{"compound": "1T-titanium(IV) selenide", "system": "Re substitutional on Ti, with 11.1% rhenium", "method": "rVV10", "length of lattice vector a [Å]": 3.541, "lattice parameter c [Å]": 6.136, "mean dopant–neighbour distance over the 6 closest atoms [Å]": 2.584, "volumetric strain based on volume per atom [%]": -1.042}
{"compound": "Hf2TiGe2", "space_group": "P4/mbm", "method": "SevenNet-l3i5 (machine-learned potential)", "incompressibility [GPa]": 132}
{"compound": "NbAu2", "space_group": "P6/mmm", "system": "Ge substitutional on Nb, 1/9 substitution", "method": "HSEsol", "average DOS within approximately ±0.4 eV of the Fermi level [states/eV per atom]": 0.355}
{"compound": "SnGe2Si3N8", "space_group": "R3m", "system": "neutral Ge-on-Si antisite, 28-atom cell", "method": "CAM-B3LYP+SOC", "calculated widest band gap in the vicinity of the Fermi level [eV]": 6.884, "calculated occupied-unoccupied gap [eV]": 6.884}
{"compound": "La2Pt4AlSi3", "space_group": "C222", "system": "neutral Si interstitial, 30-atom supercell, referenced to the pure elements", "method": "PBEsol", "E_f [eV]": 1.7}
{"compound": "Ta8W", "space_group": "I4/mmm", "system": "neutral N interstitial, simulation box of 27 atoms", "method": "BLYP", "average DOS within approximately ±0.4 eV of the Fermi level [states/eV per atom]": 1.032}
{"compound": "NiB4(11-20) slab", "space_group": "R-3m", "system": "5.8 Å thick layer", "method": "HSE12s", "remark": "doubtful: it includes the strain energy of another functional's geometry", "surface formation energy [J/m2]": 2.6}
{"compound": "Zr2IrCo", "space_group": "Cmcm", "method": "r²SCAN", "average DOS within approximately ±0.4 eV of the Fermi level [states/eV per atom]": 0.527, "Voigt–Reuss–Hill shear modulus [GPa]": 58.88, "Hill Young's modulus E_H [GPa]": 158.8, "VRH Poisson's ratio": 0.348, "isotropic aggregate V_P [km/s]": 4.944, "S-wave velocity of the polycrystalline material [km/s]": 2.386}
{"compound": "MgCdTe2", "space_group": "P4/mmm", "method": "LDA", "remark": "doubtful: it includes the strain energy of another functional's geometry", "alloy formation enthalpy from the Fm-3m parent compounds CdTe and MgTe [meV atom⁻¹]": 9.192}
{"compound": "ScPt2Si2", "space_group": "P4/nmm", "method": "r²SCAN", "average DOS within approximately ±0.2 eV of the Fermi level [states/eV per atom]": 0.468}
{"compound": "Rh2ZnGe(110) slab", "space_group": "P4/mmm", "system": "8.5 Å thick layer", "method": "HSE06", "remark": "doubtful: it includes the strain energy of another functional's geometry", "surface formation energy [J/m2]": 1.3}
{"compound": "BiSbOS2", "space_group": "Cmc21", "method": "HSE06", "strong-absorption onset (α = 10 μm⁻¹) [eV]": 2.562, "reflectivity at 589 nm [%]": 31.93, "real refractive index (589 nm)": 3.593, "optical extinction coefficient at a wavelength of 589 nm": 0.134, "real refractive index (193 nm)": 1.498, "optical extinction coefficient at a wavelength of 193 nm": 2.258}
{"compound": "WAu3", "space_group": "Fm-3m", "method": "PBEsol", "average DOS within approximately ±0.4 eV of the Fermi level [states/eV per atom]": 1.072}
{"compound": "Tl5F3Br2", "space_group": "C2/m", "method": "PBEsol", "length of lattice vector a [Å]": 14.82, "unit-cell edge length b [Å]": 4.281, "lattice parameter c [Å]": 9.860, "mass density [g/cm^3]": 7.369, "average nearest-neighbor distance [Å]": 2.679, "interaxial angle β in the conventional cell [deg]": 116.8}
{"compound": "Ca3Mg4(0001) slab", "space_group": "P6_3/m", "system": "13.6 Å thick layer", "method": "HSE06", "average DOS within approximately ±0.2 eV of the Fermi level [states/eV per atom]": 0.658}
{"compound": "Pd4Au5", "space_group": "Immm", "method": "LDA", "average DOS within approximately ±0.2 eV of the Fermi level [states/eV per atom]": 0.579}